DFT-PBEsol predicts that cubic Rb₂OsF₆ [Fm3̄m, No. 225] has a formation energy of -2.2 eV atom⁻¹.
MACE-MPA-0 (machine-learned potential) gives monoclinic Ti₃Ni₂AgAl₁₅ [Cm, No. 8] a formation energy of -0.2 eV atom⁻¹.
DFT-PBEsol predicts that SrRh2SiGe [P4/nmm] has a formation energy of -0.8 eV atom⁻¹.
DFT-PBEsol predicts that CdZn3Se4 [I-42m] has a formation energy of -0.6 eV atom⁻¹.
DFT (LDA) gives Ag2In3 [P4/mbm] (remark: doubtful: it includes the strain energy of another functional's geometry) a formation energy of 0.1 eV atom⁻¹.
PET-OMat-S (machine-learned potential) gives rhombohedral Hf₂ZrN₂ [R3m, No. 160] a formation energy of -1.4 eV atom⁻¹.
DFT-HSE06 gives tetragonal Ir₃Co [I4/mmm, No. 139] (remark: doubtful: it includes the strain energy of another functional's geometry) a formation energy of -0.1 eV atom⁻¹.
DFT-r2SCAN gives monoclinic Hf₂Ta₃Sb₄ [Cm, No. 8] a formation energy of -0.3 eV atom⁻¹.